Computed values

LAK ΔSCF on r2SCAN geometries gives a W atom (bonded to 10 W at 2.57 to 3.20 Å and 2 Hf at 3.22 to 3.56 Å; 2.0 Å from the defect's centre; in the electrode's outer plane) at an O vacancy (1.9 Å into the monoclinic HfO2(010) from the electrode's outer plane) in a stack of monoclinic HfO2(010) between W(110) electrodes with 5.6 more O per nm² (remark: atoms' shifts narrowly missed their lab check; one small model of the interface) a core-level W 4f binding-energy shift (relative to the same atom without the defect) of -0.49 eV.